{"compound": "CH₃CH₂OH adsorbed on Ru(0001) precovered with 1.3 hfac per nm²", "system": "1.59 nm² cell, hfac: hexafluoroacetylacetonate", "method": "rev-vdW-DF2", "remark": "this method missed its lab check on clean surfaces; the clean surface's cell may differ in width", "change in adsorption energy from the clean surface (positive if weaker) [eV]": -0.51}
{"compound": "Al(CH₃)₃ adsorbed on the PF₃-precovered (3.3 nm⁻²), Al/Co-terminated CoAl(110) surface", "system": "lateral cell area: 0.91 nm²", "method": "RPBE//rev-vdW-DF2", "remark": "the same calculation in rev-vdW-DF2 missed its lab check on clean surfaces; it may split as it lands; an adsorbed state may be short-lived", "change in adsorption energy from the clean surface (positive if weaker) [eV]": 1.11}
{"compound": "CH₃CH₂O adsorbed on the (111) face of rhodium with an existing adlayer of 1.9 acac/nm²", "system": "1.57 nm² cell, acac: acetylacetonate", "method": "rev-vdW-DF2", "remark": "this method missed its lab check on clean surfaces; the clean surface's cell may differ in width", "change in adsorption energy from the clean surface (positive if weaker) [eV]": 0.12}
{"compound": "CH₂CH₂OH adsorbed on (110)-oriented Mo precovered with ethylbenzene at 1.7 × 10¹⁴ molecules/cm²", "system": "1.75 nm² cell, PhEt: ethylbenzene", "method": "rev-vdW-DF2", "remark": "this method missed its lab check on clean surfaces; the search may have missed a lower arrangement of the layer; the clean surface was searched harder than the layer; the clean surface's cell may differ in width", "change in adsorption energy from the clean surface (positive if weaker) [eV]": 0.27}
{"compound": "MoCl₄ on the Si-terminated (110) surface of Mo₃Si precovered with 7.4 Cl/nm²", "system": "lateral cell area: 1.35 nm²", "method": "optB88-vdW//rev-vdW-DF2", "remark": "the same calculation in rev-vdW-DF2 missed its lab check on clean surfaces; the layer rearranges into a higher form than its reference, and a lower one may exist; it may split as it lands", "change in adsorption energy from the clean surface (positive if weaker) [eV]": 2.75}
{"compound": "atomic H adsorbed on Ir(111) precovered with 3.7 N per nm²", "system": "1.61 nm² cell", "method": "rev-vdW-DF2", "remark": "this method missed its lab check on clean surfaces; the clean surface's cell may differ in width", "change in adsorption energy from the clean surface (positive if weaker) [eV]": 0.02}
{"compound": "SiH₂I₂ on the Si-terminated (111) surface of CoSi₂ precovered with 5.4 Co/nm²", "system": "lateral cell area: 1.12 nm²", "method": "optB88-vdW//rev-vdW-DF2", "remark": "the same calculation in rev-vdW-DF2 missed its lab check on clean surfaces; an adsorbed state may be short-lived; it may split as it lands; it binds differently on the clean surface", "change in adsorption energy from the clean surface (positive if weaker) [eV]": -2.16}
{"compound": "Si₂H₆ adsorbate on the silicon-terminated (10-12) face of NbSi₂ already covered by 13.7 additional silicon atoms per square nanometer", "system": "lateral cell area: 1.53 nm²", "method": "rev-vdW-DF2", "remark": "this method missed its lab check on clean surfaces; an adsorbed state may be short-lived; it may split as it lands; the layer has a lower arrangement that the search missed; it binds differently on the clean surface", "change in adsorption energy from the clean surface (positive if weaker) [eV]": 0.53}
{"compound": "SiHCl2 adsorbed on Si-terminated IrSi(011) (axes b < a < c) precovered with 4.4 PF3 per nm²", "system": "lateral cell area: 1.57 nm²", "method": "r2SCAN+rVV10//rev-vdW-DF2", "remark": "the same calculation in rev-vdW-DF2 missed its lab check on clean surfaces; an adsorbed state may be short-lived", "change in adsorption energy from the clean surface (positive if weaker) [eV]": 1.36}
{"compound": "SiH4 adsorbed on Si-terminated MnP-type RhSi(011) (axes b < a < c) precovered with 4.4 CH2CHCH2 per nm²", "system": "lateral cell area: 1.58 nm²", "method": "r2SCAN+rVV10//rev-vdW-DF2", "remark": "the same calculation in rev-vdW-DF2 missed its lab check on clean surfaces; it binds differently on the clean surface", "change in adsorption energy from the clean surface (positive if weaker) [eV]": 0.26}
{"compound": "atomic Al adsorbed on Al-terminated θ-CuAl2(001) precovered with 8.2 F per nm²", "system": "lateral cell area: 1.83 nm²", "method": "optB88-vdW//rev-vdW-DF2", "remark": "the same calculation in rev-vdW-DF2 missed its lab check on clean surfaces; the surface itself rearranges; may include a further rebuilding of the surface; the clean surface's cell may differ in width", "change in adsorption energy from the clean surface (positive if weaker) [eV]": 0.45}
{"compound": "Rh(cyclo[CCHCHCHCH]) adsorbed on Al/Rh-terminated RhAl(110) precovered with 3.0 Cl per nm²", "system": "1.01 nm² cell", "method": "RPBE//rev-vdW-DF2", "remark": "the same calculation in rev-vdW-DF2 missed its lab check on clean surfaces; it binds differently on the clean surface", "change in adsorption energy from the clean surface (positive if weaker) [eV]": 0.05}
{"compound": "ScBr₃ adsorbed on the C₂H₅-precovered (5.2 nm⁻²), Al/Sc-terminated Al₃Sc(111) surface", "system": "lateral cell area: 1.16 nm²", "method": "rev-vdW-DF2", "remark": "this method missed its lab check on clean surfaces; it binds differently on the clean surface", "change in adsorption energy from the clean surface (positive if weaker) [eV]": 1.86}
{"compound": "NiCp(NO) adsorbed on Al/Ni-terminated NiAl(110) precovered with 3.0 (Cp) per nm²", "system": "lateral cell area: 1.64 nm²", "method": "optB88-vdW//rev-vdW-DF2", "remark": "the same calculation in rev-vdW-DF2 missed its lab check on clean surfaces; the clean surface's cell may differ in width", "change in adsorption energy from the clean surface (positive if weaker) [eV]": 0.30}
{"compound": "RuCl2(CO)3 adsorbed on Ru/Si-terminated CsCl-type RuSi(110) precovered with 4.1 I per nm²", "system": "0.97 nm² cell", "method": "RPBE//rev-vdW-DF2", "remark": "the same calculation in rev-vdW-DF2 missed its lab check on clean surfaces; it binds differently on the clean surface", "change in adsorption energy from the clean surface (positive if weaker) [eV]": 0.88}
{"compound": "SiH₃N(CH₃)₂ on the Si-terminated tetragonal MoSi₂(112) surface at an initial Mo coverage of 19.4 atoms/nm²", "system": "lateral cell area: 1.24 nm²", "method": "r2SCAN+rVV10//rev-vdW-DF2", "remark": "the same calculation in rev-vdW-DF2 missed its lab check on clean surfaces; the surface itself rearranges; the layer rearranges into a lower form than its reference; an adsorbed state may be short-lived; it may split as it lands; it binds differently on the clean surface", "change in adsorption energy from the clean surface (positive if weaker) [eV]": -2.68}
{"compound": "Si₃H₈ adsorbed on a silicon-terminated C54 TiSi₂(111) surface already carrying 4.4 CH₃CH(CH₃)O per square nanometer", "system": "lateral cell area: 1.36 nm²", "method": "rev-vdW-DF2", "remark": "this method missed its lab check on clean surfaces; the surface itself rearranges; the layer rearranges into a lower form than its reference; an adsorbed state may be short-lived; it may split as it lands; the search may have missed a lower arrangement of the layer; it binds differently on the clean surface", "change in adsorption energy from the clean surface (positive if weaker) [eV]": 0.47}
{"compound": "Si₂Cl₆ on the Si-terminated (111) surface of NiSi₂ precovered with 15.6 Ni/nm²", "system": "lateral cell area: 1.15 nm²", "method": "r2SCAN+rVV10//rev-vdW-DF2", "remark": "the same calculation in rev-vdW-DF2 missed its lab check on clean surfaces; it binds differently on the clean surface", "change in adsorption energy from the clean surface (positive if weaker) [eV]": -0.80}
{"compound": "WOF₄ on Si-terminated tetragonal WSi₂(112) with 4.8 CH₃ nm⁻² preadsorbed", "system": "lateral cell area: 1.24 nm²", "method": "optB88-vdW//rev-vdW-DF2", "remark": "the same calculation in rev-vdW-DF2 missed its lab check on clean surfaces; it binds differently on the clean surface", "change in adsorption energy from the clean surface (positive if weaker) [eV]": 0.19}
{"compound": "TiF₄ on the Al-terminated (110) surface of Al₃Ti precovered with 17.1 H/nm²", "system": "lateral cell area: 1.4 nm²", "method": "RPBE//rev-vdW-DF2", "remark": "the same calculation in rev-vdW-DF2 missed its lab check on clean surfaces; the search may have missed a lower arrangement of the layer; it binds differently on the clean surface", "change in adsorption energy from the clean surface (positive if weaker) [eV]": 0.85}
{"compound": "Co(iPr-amd)2 adsorbed on Co/Si-terminated CoSi(100) precovered with 5.1 Cl per nm²", "system": "1.56 nm² cell, iPr-amd: N,N'-diisopropylacetamidinate", "method": "rev-vdW-DF2", "remark": "this method missed its lab check on clean surfaces; includes a transfer of charge that depends on the cell, and is probably overstated; close to its periodic image, so may depend on the cell's size; it binds differently on the clean surface", "change in adsorption energy from the clean surface (positive if weaker) [eV]": 2.63}
{"compound": "AlCl3 adsorbed on Al-terminated Al3Ta(110) precovered with 5.7 I per nm²", "system": "1.4 nm² cell", "method": "r2SCAN+rVV10//rev-vdW-DF2", "remark": "the same calculation in rev-vdW-DF2 missed its lab check on clean surfaces; it binds differently on the clean surface", "change in adsorption energy from the clean surface (positive if weaker) [eV]": 1.25}